DFT results

- Ruddlesden-Popper SrLa2Al2O7 (I4/mmm): r²SCAN density 6.09 g/cm³, energy above competing phases 8 meV/atom, cohesive energy 6.57 eV/atom
- triclinic C3Sb5As (P-1, #2): r2SCAN+rVV10 density 5.59 g/cm³, energy above competing phases 36 meV/atom, cohesive energy 4.43 eV/atom, states at Fermi level 0.02 per eV per atom